Q: What does DFT (r2SCAN) give for lead zirconium tin oxide (Pb₂ZrSnO₆) (Amm2, No. 38) (-3% equibiaxial strain in (100), other strain components zero)?
A: The hole conductivity effective mass (directional harmonic mean) is 0.641 m_e and the mean in-plane stress (negative in compression) is -12.06 GPa.

Q: What does DFT (PBEsol) give for Sn₃Si₃N₈ (R3, No. 146) (remark: doubtful)?
A: The hole conductivity effective mass (directional harmonic mean) is 1.324 m_e.

Task: estimate the PBE+D3(BJ)-ATM result for indium gallium aluminum nitride (InGaAl₂N₄) (P-6m2, No. 187) (under an applied pressure of 6 GPa).
Answer: hole conductivity effective mass (directional harmonic mean) 0.604 m_e

Task: estimate the DFT (r2SCAN) result for HfSnSi₄Ge₆ (C222, No. 21).
Answer: hole conductivity effective mass (directional harmonic mean) 0.589 m_e